Simulation summary

DD-r2SCAN run on β-silicon nitride, Rh interstitial, net spin 1 μB at charge 0 and 0 μB at charge -1 finished: configuration coordinate displacement ΔQ for the 0/-1 transition = 4.84 amu^½ Å, max. atomic displacement, 0/-1 = 0.45 angstrom
rev-vdW-DF2 run on CoAl(110) slab with Al/Co termination carrying adsorbed Al(acac)(CH3)2, acac: acetylacetonate (remark: this method missed its lab check) finished: adsorption energy, with more negative values meaning stronger binding = -2.02 eV, formation energy taking Al(s), CH4(g), H2O(g) and H2(g) as the reference states = 2.65 eV
r2SCAN+rVV10 run on m-Hf0.5Zr0.5O2 (001) slab in vacuum (P21/c, 6 cation layers), Hf and Zr in alternate planes, with 4 H2O taken up on each face per 27 Å² cell (remark: not checked against measurements; some molecules are loosely bound and turn easily; sensitive to the arrangement of H) finished: interlayer spacing between cation layers 1 and 2 (numbered from the surface with the higher vacuum level) = 2.621 angstrom, interlayer spacing between cation layers 2 and 3 (numbered from the surface with the higher vacuum level) = 2.597 angstrom, interlayer spacing between cation layers 3 and 4 (numbered from the surface with the higher vacuum level) = 2.595 angstrom, interlayer spacing between cation layers 4 and 5 (numbered from the surface with the higher vacuum level) = 2.579 angstrom, interlayer spacing between cation layers 5 and 6 (numbered from the surface with the higher vacuum level) = 2.562 angstrom
DD-RSH-CAM run on 4H-silicon carbide [P63mc], substitutional Sc on the C site, on the 2b site with 4 Si neighbours at a mean 1.88 Å finished: nearest-neighbour distance dNN of Sc (neighbour: C), charge +1 = 2.17 angstrom, displacement of Sc from the lattice site in charge state +1 = 1.49 angstrom, nearest-neighbour distance dNN of Sc (neighbour: C), charge 0 = 2.20 angstrom, displacement of Sc from the lattice site in charge state 0 = 1.46 angstrom, nearest-neighbour distance dNN of Sc (neighbour: C), charge -1 = 2.28 angstrom, displacement of Sc from the lattice site in charge state -1 = 1.39 angstrom
rev-vdW-DF2//r2SCAN+rVV10 run on ZrCl4 adsorbed on fluorinated rutile SnO2(110), with 4.7 terminal F and 4.7 bridging F per nm², coverage 0.78 per nm², intact (remark: not checked against measurements; partly dissociated, with a bond stretched by over 18%; depends on the slab's thickness; a bond of the surface opens) finished: Ead (negative values indicate attraction to the surface) = -1.08 eV
r²SCAN run on non-crystalline InGaZnO4, O atom (bonded to 1 Ga and 2 Zn; 2.71 Å from the defect) at interstitial H (charge -1; as H on metal; nearest metals Zn at 1.7 Å, In at 1.9 Å, Zn at 2.7 Å, In at 2.9 Å and Ga at 3.3 Å) (remark: such values missed their lab check; a learned potential made the glass; usually not the lowest form at this charge; includes a lasting rearrangement of the glass; the sign means little, as η is near 1) finished: ¹⁷O NMR quadrupolar coupling parameter C_Q = -3.93 MHz, quadrupolar asymmetry = 0.95
HSE06 on r2SCAN geometries run on amorphous phase of In-Ga-Zn-O with 1:1:4 cation stoichiometry, Zn atom (neighbours O at 1.94, 1.98 and 2.01 Å; H at 1.62 Å; nearest metal Zn at 2.88 Å; 1.62 Å from the defect) at an O vacancy holding one H (charge -1; as H on metal; the missing O was bonded to 1 In and 3 Zn; nearest metals Zn at 1.6 Å, Zn at 1.8 Å, In at 2.0 Å, Zn at 2.1 Å and Zn at 3.5 Å) (remark: such values missed their lab check; a learned potential made the glass; it may ionize in a larger cell; metals trap two of the electrons, and in HSE06 such forms are almost never as stable as charge +1) finished: C_Q (e²qQ/h) of ⁶⁷Zn = 15.7 MHz, quadrupolar asymmetry = 0.52
vdW-DF2 run on XeF2 adsorbate on the clean (0001) surface of ruthenium, coverage 0.99 per nm², reacted: split into Xe (on Ru) and 2 × F (on Ru), 2 Xe-F bonds opened (remark: the same calculation in r2SCAN+rVV10 missed its lab check) finished: reactive adsorption energy E_ads vs. gas-phase adsorbate (more negative = stronger binding) = -4.91 eV